Calculated properties

## CePtSn (Pnma)
r²SCAN results
logarithmic volume derivative of the magnetic moment: 0.80
bulk modulus B: 98.4 GPa

## orthorhombic BaCrN2 (Cmce)
r²SCAN results
logarithmic volume derivative of the magnetic moment: 0.99
bulk modulus B: 87.3 GPa

## MnCu3 (I4/mmm)
r²SCAN results
logarithmic volume derivative of the magnetic moment: 0.28
bulk modulus B: 141 GPa

## hexagonal Y3MnIn3Ge2 (P-62m)
r²SCAN results
logarithmic volume derivative of the magnetic moment: 0.67
bulk modulus B: 75.6 GPa